Calculated properties

formula & system & theory & remark & log10 of the equilibrium fractional coverage by the intact molecule, ignoring reactions (250 °C) \\
\hline
amorphous SiO2 with 4.1 OH per nm² & H2O adsorbed on a full inhibitor layer of butylphosphonic acid (bound by BuPO3H2 + OH* → PC4H10O3* + H2O; 3.4 per nm²), 1.45 nm² cell, gas at 10 Pa & transition-state theory on HSE06-D3(BJ)//r2SCAN+rVV10 & r2SCAN+rVV10 missed its lab check on layers' densities and losses; one patch of a glass that a learned potential made; the slab has a lower form & -4.1 \\